Computed values

rhombohedral YOF, W-for-Y substitution (W_Y) by DFT-r2SCAN -> W–O nearest-neighbour bond length for charge +3 1.81 Å, off-centre displacement of the W atom at charge +3 0.27 Å, W–O nearest-neighbour bond length for charge +2 1.83 Å, off-centre displacement of the W atom at charge +2 0.23 Å, W–O nearest-neighbour bond length for charge -1 1.93 Å, off-centre displacement of the W atom at charge -1 0.98 Å
α-cristobalite SiO2(101) with 4.9 single silanols per nm², reaction O-H* + SiH(NMe2)3 → O-Si(NMe2)3* + H2 (first ligand exchange), 1.63 nm² cell by r2SCAN+rVV10 -> ZPE(TS) − ZPE(adsorbed state) -0.10 eV, zero-point energy correction to the transition-state energy relative to the separated reactants -0.11 eV, zero-point energy correction to the adsorption energy before reaction -0.01 eV, change in the reaction energy on including ZPE, for separated reactants going to separated products -0.23 eV
pristine Cu(111), reaction 2 CH3SO3* → C2H6SO3* + SO3* at a full inhibitor layer of methanesulfonic acid (bound by MeSO3H → CH3SO3* + ½ H2; 5.4 per nm²), 1.48 nm² cell by optB88-vdW//r2SCAN+rVV10 (remark: r2SCAN+rVV10 missed its lab check on layers' densities and losses) -> kinetic barrier 1.76 eV
LaGeI in P-3m1, r2SCAN structure by LAK (remark: without dispersion, so weakly bound layers or chains may lie too far apart) -> product of bulk resistivity and electron mean free path for current along a, with constant mean free path 24.8 ×10⁻¹⁶ Ω m², (ρ₀λ)_c, constant mean free path 2150 ×10⁻¹⁶ Ω m², ρλ (constant λ, from direction-averaged σ) 37.0 ×10⁻¹⁶ Ω m²
a-In–Ga–Zn–O with cation ratio In:Ga:Zn = 1:1:2, O atom (bonded to 1 In and 3 Zn; 3.32 Å from the defect) at an O vacancy (charge 0; the missing O was bonded to 1 Ga and 2 Zn; nearest metals Ga at 1.5 Å, Zn at 1.6 Å, Zn at 1.7 Å, Zn at 3.2 Å and Ga at 3.3 Å) by DFT-r2SCAN (remark: not checked against measurements; a learned potential made the glass; with the core hole its sign may differ) -> O 1s binding energy shift in the initial-state approximation, relative to the O mean in the pristine film -0.26 eV, ΔEB(O 1s, initial state) with respect to the same site in the defect-free cell -0.04 eV
CH3CHNCH3 adsorbed on Al-terminated RuAl(100) by rev-vdW-DF2 (remark: this method missed its lab check) -> adsorption energy E_ads (negative = bound) -1.43 eV, formation energy (gas-phase references: CH4, NH3, H2) 2.03 eV
a-InGaZnO4 (cooling rate 270 K/ps), O atom (bonded to 2 In and 2 Ga; 3.33 Å from the defect) at an O vacancy holding one H (charge +1; as H on metal; the missing O was bonded to 2 In and 1 Zn; nearest metals Zn at 1.9 Å, In at 2.1 Å, In at 2.3 Å, Ga at 3.2 Å and Ga at 3.3 Å) by HSE06 on r2SCAN geometries (remark: such values missed their lab check; a learned potential made the glass) -> ¹⁷O quadrupolar coupling constant C_Q 3.57 MHz
amorphous In-Zn mixed oxide with a molar In-to-Zn ratio of 1:5, O atom (bonded to 1 In and 3 Zn; 3.53 Å from the defect) at interstitial H (charge -1; as H on metal; nearest metals Zn at 1.7 Å, Zn at 1.9 Å, Zn at 2.3 Å, Zn at 2.6 Å and Zn at 3.1 Å) by DFT-r2SCAN (remark: not checked against measurements; a learned potential made the glass; usually not the lowest form at this charge; without the cell's charged background, about 0.2 eV higher per unit of positive charge; with the core hole its sign may differ) -> O 1s binding energy shift in the initial-state approximation, relative to the O mean in the pristine film -0.24 eV, ΔEB(O 1s, initial state) with respect to the same site in the defect-free cell -0.04 eV